Calculated properties

cubic PtCa(2 1 1) surface [Pm-3m] by r2SCAN+rVV10 -> surface energy 1.19 J/m²
B- and Zr-decorated Σ7(21-30) boundary of Ru by GGA-PBE -> boundary energy -0.142 J/m², work of separation 4.83 J/m², embrittling potency 0.052 eV per solute, segregation energy of the least bound solute -1.52 eV
trigonal SnAu5Ba2Cs [P3m1] by GGA-PBE -> volume 32.3 Å³ per atom
triclinic MoWO6 [P-1] by r2SCAN+rVV10 -> volume 12.7 Å³ per atom
hexagonal Hf2Al2Ba4O11 [P63/mmc] by r²SCAN -> volume 14.4 Å³ per atom
MoS2: monolayer MoS2 with 3 H added and 1 S removed, structure 313d01 by r²SCAN -> energy from the start -0.38 eV
orthorhombic OsRu2CeB2(0 1 0) surface [Cmmm] by r2SCAN+rVV10 -> surface energy 2.76 J/m²
Sr2Pt2H [Pmmn], (001) surface by r²SCAN -> surface energy 0.50 J/m²
InAs strained by +1.25% by VASP (HSE06, coarse mesh) -> log10 of the direct hole Auger coefficient Cp -27.39 cm⁶/s, height of the lowest X or L valley 1.19 eV
ScGaCO [R3m] by HSE06+D3 -> volume 11.7 Å³ per atom
Ca2BeSi2O7 [P-421m] by r²SCAN -> magnetic moment 0.00 μB per atom
Pt2Cu [I4/mmm], (001) surface by GGA-PBE -> work function 5.69 eV